{"formula": "BiYO2F2", "sg": "P-4m2", "case": "Y_Bi^× center, 24-atom cell, chemical potentials of the pure elements", "xc": "vdW-DF2", "remark": "doubtful: it includes the strain energy of another functional's geometry", "defect formation energy [eV]": -7.1}
{"formula": "AlNi6Te2", "sg": "Cm", "case": "V_Te^× center (8-fold site), 36-atom cell, chemical potentials of the pure elements", "xc": "hybrid DFT (HSE06)", "remark": "doubtful: it includes the strain energy of another functional's geometry", "defect formation energy [eV]": 3.2}
{"formula": "MoW3S2Se6", "sg": "P-6m2", "case": "Mo_i^× center, 36-atom cell, chemical potentials of the pure elements", "xc": "PET-OMat-S (machine-learned potential)", "remark": "doubtful: it includes the strain energy of another functional's geometry", "defect formation energy [eV]": 2.4}
{"formula": "Sn3PtNb12", "sg": "Pmmm", "case": "V_Sn^× center (site 1 of 2), 32-atom cell, chemical potentials of the pure elements", "xc": "hybrid DFT (HSE06)", "remark": "doubtful: it includes the strain energy of another functional's geometry", "defect formation energy [eV]": 5.1}
{"formula": "MgZn2S3", "sg": "Cmc21", "case": "neutral Zn vacancy, 48-atom cell, from the pure elements", "xc": "DFT (r2SCAN)", "defect formation energy [eV]": 5.0}
{"formula": "Mg2AsPO7", "sg": "Cm", "case": "V_O^× center (site 5 of 5), 55-atom cell, chemical potentials of the pure elements", "xc": "rev-vdW-DF2", "remark": "doubtful: it includes the strain energy of another functional's geometry", "defect formation energy [eV]": 2.1}
{"formula": "Hg4S2SeTe", "sg": "Pmm2", "case": "Hg_Te^× center, 32-atom cell, chemical potentials of the pure elements", "xc": "PBEsol+D3(BJ)", "remark": "doubtful: it includes the strain energy of another functional's geometry", "defect formation energy [eV]": 1.6}
{"formula": "Sr2OPo", "sg": "P4/nmm", "case": "V_O^× center, 32-atom cell, chemical potentials of the pure elements", "xc": "optB88-vdW", "remark": "doubtful: it includes the strain energy of another functional's geometry", "defect formation energy [eV]": 6.9}
{"formula": "Hf3N2O3", "sg": "Cmc2_1", "case": "N_i^× center, 32-atom cell, chemical potentials of the pure elements", "xc": "DFT (r2SCAN)", "defect formation energy [eV]": 1.6}
{"formula": "AlFe8", "sg": "I4/mmm", "case": "O_i^× center, Al-rich environment, 27 atoms per supercell", "xc": "DFT (PBEsol)", "defect formation energy [eV]": -0.6}
{"formula": "Cd2HgSe3", "sg": "P21", "case": "neutral Hg vacancy, 24-atom cell, from the pure elements", "xc": "DFT (PBEsol)", "defect formation energy [eV]": 2.4}
{"formula": "Cr2Tl2BaO8", "sg": "R-3m", "case": "V_O^× center (2-fold site), 26-atom cell, chemical potentials of the pure elements", "xc": "r2SCAN+rVV10", "defect formation energy [eV]": 4.1}
{"formula": "Zn4WHf", "sg": "F-43m", "case": "V_W^× center, 24-atom cell, chemical potentials of the pure elements", "xc": "DFT (r2SCAN)", "defect formation energy [eV]": 1.2}
{"formula": "Sc2Te3", "sg": "C2/m", "case": "V_Te^× center (site 2 of 2), Te-rich environment, 30 atoms per supercell", "xc": "PET-MAD-S 1.6 (machine-learned potential)", "defect formation energy [eV]": 2.9}
{"formula": "Sn3Mg4Ge3O16", "sg": "P3m1", "case": "V_Mg^× center (site 1 of 4), 26-atom cell, chemical potentials of the pure elements", "xc": "DFT (PBEsol)", "defect formation energy [eV]": 9.0}
{"formula": "Zr2Hf3Se6Te4", "sg": "P3m1", "case": "V_Zr^× center (site 2 of 2), 45-atom cell, chemical potentials of the pure elements", "xc": "OFR2", "remark": "doubtful: it includes the strain energy of another functional's geometry", "defect formation energy [eV]": 4.8}
{"formula": "Ru5Rh", "sg": "C2/m", "case": "neutral Ru vacancy (site 5 of 5), 36-atom cell, Rh-rich", "xc": "hybrid DFT (HSE06)", "remark": "doubtful: it includes the strain energy of another functional's geometry", "defect formation energy [eV]": 3.3}
{"formula": "In4Ga4S3Se5", "sg": "P3m1", "case": "neutral S vacancy (site 3 of 3), 48-atom cell, from the pure elements", "xc": "DFT (LDA)", "remark": "doubtful: it includes the strain energy of another functional's geometry", "defect formation energy [eV]": 2.8}
{"formula": "Bi2MnMgS4Br2", "sg": "C2/m", "case": "Br_S^× center (3-fold site), 30-atom cell, chemical potentials of the pure elements", "xc": "MACE-MPA-0 (machine-learned potential)", "remark": "not the ground state", "defect formation energy [eV]": 0.0}
{"formula": "AlPd2Pt", "sg": "Fmmm", "case": "Al_Pd^× center (12-fold site), 32-atom cell, chemical potentials of the pure elements", "xc": "DFT (r2SCAN)", "defect formation energy [eV]": -1.3}
{"formula": "Cd6STe5", "sg": "C222", "case": "V_Te^× center (site 1 of 3), 24-atom cell, chemical potentials of the pure elements", "xc": "mBEEF", "remark": "doubtful: it includes the strain energy of another functional's geometry", "defect formation energy [eV]": 2.5}
{"formula": "AlAg5", "sg": "Cmmm", "case": "V_Ag^× center (site 2 of 3), Ag-rich environment, 36 atoms per supercell", "xc": "hybrid DFT (HSE06)", "remark": "doubtful: it includes the strain energy of another functional's geometry", "defect formation energy [eV]": 0.7}
{"formula": "In8Cu4Ca", "sg": "C2/m", "case": "Ca_In^× center (10-fold site), 26-atom cell, chemical potentials of the pure elements", "xc": "SevenNet-l3i5 (machine-learned potential)", "defect formation energy [eV]": -0.8}
{"formula": "Ni5Pt3GeSi3", "sg": "Pm", "case": "Ge_Si^× center (next to 6 Ni and 3 Pt), 24-atom cell, chemical potentials of the pure elements", "xc": "r2SCAN+rVV10", "defect formation energy [eV]": 0.8}